1. gaseous IrCp(CO)(NCMe), name: (acetonitrile)(carbonyl)(cyclopentadienyl)iridium: ωB97M-V without VV10//ωB97X-D3(BJ) (remark: not checked against measurements) mean static electronic polarizability 19.8 Å³
2. gaseous NbF5(NHMe2), name: (dimethylamine)pentafluoroniobium: ωB97M-V without VV10//ωB97X-D3(BJ) (remark: not checked against measurements) mean static electronic polarizability 11.4 Å³
3. gaseous Y(iPr)Cl2, name: dichloro(isopropyl)yttrium: ωB97M-V without VV10//ωB97X-D3(BJ) (remark: not checked against measurements) mean static electronic polarizability 15.6 Å³
4. gaseous BCl2(NC4H8), name: dichloro(pyrrolidino)borane: ωB97M-V without VV10//ωB97X-D3(BJ) (remark: not checked against measurements) mean static electronic polarizability 14.3 Å³
5. gaseous Mo(CO)5(SMe2), name: pentacarbonyl(dimethyl sulfide)molybdenum: ωB97M-V without VV10//ωB97X-D3(BJ) (remark: not checked against measurements) mean static electronic polarizability 25.5 Å³
6. gaseous InCl2(hfac), name: dichloro(hexafluoroacetylacetonato)indium: ωB97M-V without VV10//ωB97X-D3(BJ) (remark: not checked against measurements) mean static electronic polarizability 19.8 Å³